DFT results

[DFT-LDA] Zr2Pt3Si4(110) in Cmce, 7.6 Å film: density of states within about 0.2 eV of the Fermi level = 0.405 states/eV per atom
[DFT (PBEsol)] Nb14WZn in P4/mmm, neutral antisite tungsten on the niobium sublattice (W_Nb) (site 1 of 5), 32-atom cell: density of states within about 0.4 eV of the Fermi level = 1.035 states/eV per atom